Task: estimate the HSE06 result for CdAl2Te4 [P-42m].
Answer: calculated largest eigenvalue gap in the neighborhood of the Fermi level 2.229 eV and calculated E_gap (HOMO-LUMO) 2.229 eV